Computed values

Crystal; Case; Functional; Remark; Result
HF on clean amorphous HfO2; coverage 0.84 per nm², intact; rev-vdW-DF2//r2SCAN+rVV10; "not checked against measurements; one small patch, and a learned potential made the glass; at best metastable, as a reacted form is lower in r2SCAN+rVV10"; adsorption energy (negative if bound) -0.71 eV
SiMe3(NHSiMe3) adsorbed on bare AlN(10-10); coverage 0.59 per nm², intact; ωB97M-V//r2SCAN+rVV10; "not checked against measurements; at best metastable, as a reacted form is lower in r2SCAN+rVV10"; adsorption energy (negative if bound) -2.26 eV
AsH3 adsorbed on amorphous SiO2 with 4.1 Si-CH3 per nm²; coverage 0.69 per nm², intact; HSE06-D3//r2SCAN+rVV10; "not checked against measurements; one small patch, and a learned potential made the glass"; adsorption energy (negative if bound) -0.42 eV
O3 adsorbed on amorphous Al2O3 with 7.2 OH per nm²; coverage 0.90 per nm², intact; rev-vdW-DF2//r2SCAN+rVV10; "not checked against measurements; one small patch, and a learned potential made the glass; the surface is metastable, as it has a lower form"; adsorption energy (negative if bound) -0.50 eV
benzene adsorbed on bare NiSi(010), in the setting Pnma, whose b is the shortest axis; coverage 0.89 per nm², intact; rev-vdW-DF2; "not checked against measurements; may include a relaxation of the slab itself; the thin slab distorts; the surface is metastable, as it has a lower form"; adsorption energy (negative if bound) -1.19 eV
octafluorocyclobutane adsorbed on bare Si(100), with buckled dimers (p(2×2)); coverage 0.85 per nm², intact; RPBE-D3//r2SCAN+rVV10; "the same calculation in r2SCAN+rVV10 missed its lab check; at best metastable, as a reacted form is lower in r2SCAN+rVV10"; adsorption energy (negative if bound) -0.21 eV
CH3I/Rh(111) adsorption system; -; r2SCAN+rVV10//rev-vdW-DF2; "the same calculation in rev-vdW-DF2 missed its lab check; the slab's lower magnetic state isn't used"; "adsorption energy (negative if bound) -1.40 eV; formation energy (against CH4(g), HI(g) and H2(g)) -0.67 eV"
SiMe3(NHSiMe3) adsorbed on β-Si3N4(0001) with 6.0 NH2 and 6.0 NH per nm²; coverage 0.67 per nm², intact; r2SCAN+rVV10; not checked against measurements; adsorption energy (negative if bound) -0.64 eV
AlCl adsorbed on the Al/Ni-terminated NiAl(110) surface; -; r2SCAN+rVV10//rev-vdW-DF2; the same calculation in rev-vdW-DF2 missed its lab check; "adsorption energy (negative if bound) -2.87 eV; formation energy (against Al(s), HCl(g) and H2(g)) -2.11 eV"
NF3* on hexagonal La2O3(0001) hydroxylated to 10.0 OH per nm²; coverage 0.83 per nm², intact; r2SCAN+rVV10; "not checked against measurements; one of several forms of this termination; the surface is metastable, as it has a lower form; at best metastable, as a reacted form is lower in r2SCAN+rVV10"; adsorption energy (negative if bound) -0.34 eV
HF(ads) on Si-terminated WSi2(112), tetragonal phase; -; optB88-vdW//rev-vdW-DF2; the same calculation in rev-vdW-DF2 missed its lab check; adsorption energy (negative if bound) -0.27 eV
H2O adsorbed on the clean W(110) surface; coverage 0.88 per nm², intact; vdW-DF2; the same calculation in r2SCAN+rVV10 missed its lab check; adsorption energy (negative if bound) -0.52 eV
clean Cu2O(111) with adsorbed CO; coverage 0.81 per nm², intact; RPBE-D3//r2SCAN+rVV10; "distant slab atoms move, so it may depend on the cell's size; the surface is metastable, as it has a lower form"; adsorption energy (negative if bound) -1.38 eV
SiH4 on the 2×1 reconstructed Ge(100) surface terminated by one H per dimer atom; coverage 0.78 per nm², intact; HSE06-D3//r2SCAN+rVV10; not checked against measurements; adsorption energy (negative if bound) -0.32 eV
Al(N(CH3)2)Cl2 adsorbate on CoAl(110) with mixed Al/Co termination; -; optB88-vdW//rev-vdW-DF2; "the same calculation in rev-vdW-DF2 missed its lab check; some starts fell apart, so it may be short-lived"; "adsorption energy (negative if bound) -2.35 eV; formation energy (against Al(s), CH4(g), NH3(g), HCl(g) and H2(g)) -3.19 eV"
ClF3 adsorbate on the clean (110) face of rutile-structured SnO2; coverage 0.78 per nm², intact; HSE06-D3//r2SCAN+rVV10; "not checked against measurements; depends on the slab's thickness; at best metastable, as a reacted form is lower in r2SCAN+rVV10"; adsorption energy (negative if bound) -0.96 eV
cyclo[CH2CH2CH2CH2CH2]* on Si-terminated C54-TiSi2(111); -; r2SCAN+rVV10//rev-vdW-DF2; the same calculation in rev-vdW-DF2 missed its lab check; "adsorption energy (negative if bound) -0.41 eV; formation energy (against CH4(g) and H2(g)) 3.52 eV"
trimethyl(pyrrolidino)silane adsorbed on bare monoclinic WO3(001); coverage 0.92 per nm², intact; r2SCAN+rVV10; "not checked against measurements; the gap nearly closes, so it's sensitive to the cell and method; at best metastable, as a reacted form is lower in r2SCAN+rVV10"; adsorption energy (negative if bound) -1.24 eV
BF3 adsorbed on bare Ru(0001); coverage 0.99 per nm², intact; r2SCAN+rVV10; this method missed its lab check; adsorption energy (negative if bound) -0.36 eV
SiF3I adsorbed on the Si-terminated (10-11) surface of hexagonal MoSi2; -; RPBE//rev-vdW-DF2; the same calculation in rev-vdW-DF2 missed its lab check; "adsorption energy (negative if bound) 0.16 eV; formation energy (against HF(g), SiH4(g), HI(g) and H2(g)) -3.82 eV"
RuCp2 adsorbed on hydroxylated β-Ga2O3(010), with 5.8 terminal OH and 5.8 bridging OH per nm²; coverage 0.73 per nm², intact; ωB97M-V//r2SCAN+rVV10; not checked against measurements; adsorption energy (negative if bound) -0.95 eV
BCl3 on the TiN(111) surface with a full monolayer of O substituting for the next N layer; coverage 1.08 per nm², intact; r2SCAN+rVV10; "not checked against measurements; an idealized termination"; adsorption energy (negative if bound) -0.40 eV
RuCpEt(CO)2 adsorbed on hydroxylated monoclinic ZrO2(-111), with 4.5 bridging OH per nm²; coverage 0.75 per nm², intact; rev-vdW-DF2//r2SCAN+rVV10; not checked against measurements; adsorption energy (negative if bound) -0.75 eV
CH3C(CH2)CH3 adsorbed on Al-terminated RuAl(100); -; r2SCAN+rVV10//rev-vdW-DF2; the same calculation in rev-vdW-DF2 missed its lab check; "adsorption energy (negative if bound) -0.66 eV; formation energy (against CH4(g) and H2(g)) 3.04 eV"